Calculated properties

Calculations on the reaction Ge2H6 → GeH2(GeH3)* + H* on p(2×2) asymmetric-dimer structure of clean Si(100) (surface cell area 1.18 nm²) with rev-vdW-DF2//r²SCAN+rVV10 (remark: r2SCAN+rVV10 missed its lab check on barriers; a lower path may exist) yield an activation energy E_a referenced to the adsorbed state of 0.20 eV and a saddle-point energy relative to the isolated reactants of -0.47 eV. With optB88-vdW//r²SCAN+rVV10, we obtain for the reaction C6H15OSi* + H* → C6H16OSi at a full inhibitor layer of (tert-butyl)(dimethylamino)dimethylsilane (bound by SiMe2(tBu)(NMe2) + H* → SiC6H15* + C2H7N; 2.1 per nm²) on non-crystalline SiO2 with 4.1 surface OH groups per square nanometer (surface cell area 1.45 nm²) (remark: r2SCAN+rVV10 missed its lab check on layers' densities and losses; one patch of a glass that a learned potential made; the products lie above the transition state; the slab has a lower form) an activation energy barrier of 1.28 eV. With r²SCAN+rVV10, we obtain for the reaction Ge-H* + aniline → Ge-NHPh* + H2 on Si0.5Ge0.5(100)-(2×1), with one H on each dimer atom (1.22 nm² cell) (remark: this method missed its lab check on barriers; from a constrained structure, not a true saddle; one random arrangement of the alloy) an activation energy E_a referenced to the adsorbed state of 2.04 eV and a saddle-point energy relative to the isolated reactants of 1.64 eV.